First-principles data

According to DFT (r2SCAN), sulfur incorporated on the selenium sublattice (S_Se) in a sheet of CoSe (substitution level 1/18) has a substitution energy E_sub of -0.53 eV. At the MACE-MPA-0 (machine-learned potential) level, aluminum incorporated on the germanium sublattice (Al_Ge) in VMo4GeSi2 (space group C2/c) (substitution level 1/4) shows a substitution energy E_sub of -0.52 eV.